DFT results

## perovskite-phase SrTiO3 with Ba occupying 1 of the Sr sites in 4 formula units, Pm phase, (110) thin film with +2% in-plane biaxial strain, axes a_pc ≤ b_pc
r²SCAN+rVV10 results
remark: not checked against measurements; for one orientation of the dopants; omits the quantum motion that keeps real SrTiO3 non-polar; includes local shifts around the defects
site-averaged Ti polar displacement δ_a: 0.078 angstrom
mean polar off-centring of titanium along the b axis: 0.078 angstrom
mean polar off-centring of titanium along the c axis: 0.127 angstrom

## TiO2 (rutile phase, 8-f.u. supercell, 1 Ti replaced with Zr), pseudomorphic (110) film on SnO2, Cm symmetry, referred to the ideal rutile axes with a ≤ b
r²SCAN+rVV10 results
remark: not checked against measurements; functionals give different space groups; for one orientation of the dopants; undoped rutile TiO2 comes out much too soft; includes local shifts around the defects
site-averaged Ti polar displacement δ_a: 0.021 angstrom
mean polar off-centring of titanium along the b axis: 0.021 angstrom
mean polar off-centring of titanium along the c axis: 0.123 angstrom

## TiO2 (rutile phase, 8-f.u. supercell, 3 Ti replaced with Zr), one SQS supercell relaxed to zero stress, Cm symmetry, parent rutile axes, a ≤ b
DFT (LDA) results
remark: not checked against measurements; undoped rutile TiO2 comes out much too soft; includes local shifts around the defects
site-averaged Ti polar displacement δ_a: 0.018 angstrom
mean polar off-centring of titanium along the b axis: 0.058 angstrom
mean polar off-centring of titanium along the c axis: 0.000 angstrom

## (Al, H) co-doped rutile TiO2 (1 Ti-site Al and 1 interstitial H in 8 f.u.), most stable candidate in the search, (101) layer of P1 symmetry locked in plane to the MoO2 lattice, rutile prototype axes
DFT (PBEsol) results
remark: not checked against measurements; for one orientation of the dopants; undoped rutile TiO2 comes out much too soft; includes local shifts around the defects
site-averaged Ti polar displacement δ_a: 0.009 angstrom
mean polar off-centring of titanium along the b axis: 0.125 angstrom
mean polar off-centring of titanium along the c axis: 0.049 angstrom

## perovskite SrTiO3 with 1 La for Sr and 1 Al for Ti in 4 formula units, lowest arrangement found, (110) film clamped to the lattice of SrRuO3, space group P1, pseudocubic axes a ≤ b
r²SCAN+rVV10 results
remark: not checked against measurements; functionals disagree on how polar it is; for one orientation of the dopants; its symmetry isn't settled; omits the quantum motion that keeps real SrTiO3 non-polar; includes local shifts around the defects
site-averaged Ti polar displacement δ_a: 0.010 angstrom
mean polar off-centring of titanium along the b axis: 0.002 angstrom
mean polar off-centring of titanium along the c axis: 0.007 angstrom

## TiO2 (rutile phase, 8-f.u. supercell, 2 Ti replaced with Ge), one quasi-random supercell, fully relaxed lattice, P1 symmetry, parent rutile axes a ≤ b
DFT (PBEsol) results
remark: not checked against measurements; functionals disagree on whether it's polar; undoped rutile TiO2 comes out much too soft; includes local shifts around the defects
site-averaged Ti polar displacement δ_a: 0.004 angstrom
mean polar off-centring of titanium along the b axis: 0.016 angstrom
mean polar off-centring of titanium along the c axis: 0.001 angstrom

## a (100) superlattice of rutile TiO2 and SnO2, 2 and 1 cation planes in turn, stress-free, space group Pnn2, the ideal rutile cell's axes
DFT (LDA) results
remark: not checked against measurements; the rutile cell can't hold a distortion that may lower it; functionals disagree on how polar it is; undoped rutile TiO2 comes out much too soft
site-averaged Ti polar displacement δ_a: 0.000 angstrom
mean polar off-centring of titanium along the b axis: 0.000 angstrom
mean polar off-centring of titanium along the c axis: 0.050 angstrom

## rutile TiO2 with 1 Ti replaced by Ga and 1 by V in a supercell of 8 formula units, lowest-energy arrangement identified, zero stress, space group P1, ideal rutile cell setting with a ≤ b
DFT (LDA) results
remark: not checked against measurements; undoped rutile TiO2 comes out much too soft; includes local shifts around the defects
site-averaged Ti polar displacement δ_a: 0.024 angstrom
mean polar off-centring of titanium along the b axis: 0.009 angstrom
mean polar off-centring of titanium along the c axis: 0.029 angstrom

## perovskite SrTiO3 with 2 Sc for Ti and 1 O vacancy in 4 formula units, lowest arrangement found, stress-free, space group Cm, pseudocubic axes a ≤ b ≤ c
DFT (LDA) results
remark: not checked against measurements; omits the quantum motion that keeps real SrTiO3 non-polar; includes local shifts around the defects
site-averaged Ti polar displacement δ_a: 0.000 angstrom
mean polar off-centring of titanium along the b axis: 0.117 angstrom
mean polar off-centring of titanium along the c axis: 0.091 angstrom

## (Al, Li) co-doped rutile TiO2 (1 Ti-site Al and 1 interstitial Li in 16 f.u.), space group Cm, lowest-energy configuration sampled, fully relaxed at zero pressure, a ≤ b in the parent rutile frame
DFT (LDA) results
remark: not checked against measurements; the rutile cell can't hold a distortion that may lower it; undoped rutile TiO2 comes out much too soft; includes local shifts around the defects
site-averaged Ti polar displacement δ_a: 0.007 angstrom
mean polar off-centring of titanium along the b axis: 0.007 angstrom
mean polar off-centring of titanium along the c axis: 0.000 angstrom
polarization P from ionic displacements and formal charges: 2.0 μC/cm²

## anatase TiO2 with 1 Mg_Ti + 1 Mg_i per 16 f.u., stress-free orthorhombic cell (Pmm2), most stable ordering examined, axes of the anatase prototype with a ≤ b
DFT (PBEsol) results
remark: not checked against measurements; includes local shifts around the defects
site-averaged Ti polar displacement δ_a: 0.000 angstrom
mean polar off-centring of titanium along the b axis: 0.000 angstrom
mean polar off-centring of titanium along the c axis: 0.004 angstrom

## rutile TiO2 with 2 Y for Ti and 1 O vacancy in 8 formula units, lowest arrangement found, (110) film clamped to the lattice of IrO2, space group Cm, the ideal rutile cell's axes a ≤ b
r²SCAN+rVV10 results
remark: not checked against measurements; the rutile cell is partly reconstructed; functionals disagree on how polar it is; for one orientation of the dopants; undoped rutile TiO2 comes out much too soft; includes local shifts around the defects
site-averaged Ti polar displacement δ_a: 0.091 angstrom
mean polar off-centring of titanium along the b axis: 0.034 angstrom
mean polar off-centring of titanium along the c axis: 0.000 angstrom

## TiO2:Mg (rutile, 1 Mg_Ti + 1 V_O in 8 f.u.), most stable candidate in the search, (101) layer of P1 symmetry locked in plane to the SnO2 lattice, rutile prototype axes
DFT (PBEsol) results
remark: not checked against measurements; for one orientation of the dopants; undoped rutile TiO2 comes out much too soft; includes local shifts around the defects
site-averaged Ti polar displacement δ_a: 0.086 angstrom
mean polar off-centring of titanium along the b axis: 0.011 angstrom
mean polar off-centring of titanium along the c axis: 0.099 angstrom

## rutile TiO2 with 1 Ti replaced by Be and 1 by W in a supercell of 8 formula units, lowest-energy arrangement identified, zero stress, space group P1, ideal rutile cell setting with a ≤ b
DFT (PBEsol) results
remark: not checked against measurements; the rutile cell is partly reconstructed; undoped rutile TiO2 comes out much too soft; includes local shifts around the defects
site-averaged Ti polar displacement δ_a: 0.058 angstrom
mean polar off-centring of titanium along the b axis: 0.008 angstrom
mean polar off-centring of titanium along the c axis: 0.084 angstrom

## Ruddlesden-Popper phase Sr5Ti4O13, (001) film clamped to the lattice of SrRuO3, space group Cc, the ideal Ruddlesden-Popper cell's axes a ≤ b
DFT (PBEsol) results
remark: not checked against measurements; functionals disagree on whether it's polar; its symmetry isn't settled
site-averaged Ti polar displacement δ_a: 0.033 angstrom
mean polar off-centring of titanium along the b axis: 0.033 angstrom
mean polar off-centring of titanium along the c axis: 0.000 angstrom

## TiO2:Al (rutile, 2 Al_Ti + 1 V_O in 8 f.u.), (110) film, biaxial strain ε = +1%, minimum-energy configuration among those sampled, Cm space group, ideal rutile coordinates with a ≤ b
DFT (LDA) results
remark: not checked against measurements; undoped rutile TiO2 comes out much too soft; includes local shifts around the defects
site-averaged Ti polar displacement δ_a: 0.026 angstrom
mean polar off-centring of titanium along the b axis: 0.026 angstrom
mean polar off-centring of titanium along the c axis: 0.053 angstrom

## TiO2:Ga (rutile, 2 Ga_Ti + 1 V_O in 8 f.u.), pseudomorphic (110) film on SnO2, lowest-energy arrangement identified, space group P1, parent rutile axes, a ≤ b
DFT (LDA) results
remark: not checked against measurements; for one orientation of the dopants; undoped rutile TiO2 comes out much too soft; includes local shifts around the defects
site-averaged Ti polar displacement δ_a: 0.132 angstrom
mean polar off-centring of titanium along the b axis: 0.028 angstrom
mean polar off-centring of titanium along the c axis: 0.057 angstrom

## Sr3Ti2O7:Hf (Ruddlesden-Popper structure, 2 Hf in place of Ti per 2 f.u.), lowest arrangement found, stress-free, space group Cc, the ideal Ruddlesden-Popper cell's axes a ≤ b
r²SCAN+rVV10 results
remark: not checked against measurements; includes local shifts around the defects
site-averaged Ti polar displacement δ_a: 0.058 angstrom
mean polar off-centring of titanium along the b axis: 0.058 angstrom
mean polar off-centring of titanium along the c axis: 0.057 angstrom

## perovskite-phase SrTiO3 with 1 yttrium substituted for titanium and 1 hydrogen interstitial for every 4 formula units, minimum-energy configuration among those sampled, fully optimized, P1 symmetry, a ≤ b ≤ c in pseudocubic notation
r²SCAN+rVV10 results
remark: not checked against measurements; omits the quantum motion that keeps real SrTiO3 non-polar; includes local shifts around the defects
site-averaged Ti polar displacement δ_a: 0.003 angstrom
mean polar off-centring of titanium along the b axis: 0.014 angstrom
mean polar off-centring of titanium along the c axis: 0.137 angstrom

## rutile TiO2 with 2 Ga for Ti and 1 O vacancy in 8 formula units, lowest arrangement found, (101) film clamped to the lattice of IrO2, space group P1, the ideal rutile cell's axes
DFT (PBEsol) results
remark: not checked against measurements; for one orientation of the dopants; undoped rutile TiO2 comes out much too soft; includes local shifts around the defects
site-averaged Ti polar displacement δ_a: 0.046 angstrom
mean polar off-centring of titanium along the b axis: 0.066 angstrom
mean polar off-centring of titanium along the c axis: 0.071 angstrom
polarization P from ionic displacements and formal charges: 11.9 μC/cm²

## TiO2 (rutile phase, 8-f.u. supercell, 1 Ti replaced with Ge), pseudomorphic (110) film on RuO2, Cm symmetry, referred to the ideal rutile axes with a ≤ b
r²SCAN+rVV10 results
remark: not checked against measurements; for one orientation of the dopants; undoped rutile TiO2 comes out much too soft; includes local shifts around the defects
site-averaged Ti polar displacement δ_a: 0.005 angstrom
mean polar off-centring of titanium along the b axis: 0.005 angstrom
mean polar off-centring of titanium along the c axis: 0.045 angstrom

## anatase-phase TiO2 with 1 Ti replaced by V and 1 O replaced by N in a cell of 8 formula units, lowest-energy configuration found, zero stress, space group Cm, ideal anatase axes with a ≤ b
DFT (LDA) results
remark: not checked against measurements; includes local shifts around the defects
site-averaged Ti polar displacement δ_a: 0.000 angstrom
mean polar off-centring of titanium along the b axis: 0.003 angstrom
mean polar off-centring of titanium along the c axis: 0.002 angstrom
polarization P from ionic displacements and formal charges: 8.7 μC/cm²

## rutile-structured TiO2, fully strained epitaxial (101) film on WO2, P1 phase, ideal rutile axes
r²SCAN+rVV10 results
remark: not checked against measurements; undoped rutile TiO2 comes out much too soft
site-averaged Ti polar displacement δ_a: 0.002 angstrom
mean polar off-centring of titanium along the b axis: 0.000 angstrom
mean polar off-centring of titanium along the c axis: 0.003 angstrom
polarization P from ionic displacements and formal charges: 0.6 μC/cm²

## SrTiO3 in the perovskite structure with 1 La and 1 Al substituting for Sr and Ti, respectively, per 4 f.u., (001) thin film with -1% in-plane biaxial strain, most stable arrangement tested, P2 phase, a ≤ b in pseudocubic notation
r²SCAN+rVV10 results
remark: not checked against measurements; for one orientation of the dopants; omits the quantum motion that keeps real SrTiO3 non-polar; includes local shifts around the defects
site-averaged Ti polar displacement δ_a: 0.000 angstrom
mean polar off-centring of titanium along the b axis: 0.000 angstrom
mean polar off-centring of titanium along the c axis: 0.007 angstrom
polarization P from ionic displacements and formal charges: 0.2 μC/cm²